With HSE06-D3//r2SCAN+rVV10, we obtain for bis(1-dimethylamino-2-propoxo)nickel adsorbed on hydroxylated α-Al2O3(0001), with 15.3 bridging OH per nm² (molecularly adsorbed at 0.73 per nm²) (remark: not checked against measurements) a binding energy to the surface (negative if bound) of -1.46 eV.
Calculations on SiF2 adsorbed on silicon (100)-(2×1) terminated with one H per dimer atom (molecularly adsorbed at 0.85 per nm²) with ωB97M-V//r2SCAN+rVV10 (remark: not checked against measurements; at best metastable, as a reacted form is lower in r2SCAN+rVV10) yield a binding energy to the surface (negative if bound) of -0.20 eV.
With optB88-vdW//rev-vdW-DF2, we obtain for Ru(tmm)(CO)3 adsorbed on Ru(0001) precovered with 10.1 O per nm² (1.59 nm² cell, tmm: trimethylenemethane) (remark: the same calculation in rev-vdW-DF2 missed its lab check on clean surfaces) a ΔE_ads (negative for stable adsorption) of -1.44 eV.
Calculations on Rh(CH2CHCH2)(CO)2 adsorbed on Rh(211) with RPBE//rev-vdW-DF2 (remark: the same calculation in rev-vdW-DF2 missed its lab check) yield a ΔE_ads (negative for stable adsorption) of -2.30 eV and an E_f (vs. Rh(s), CH4(g), H2O(g), H2(g)) of 5.42 eV.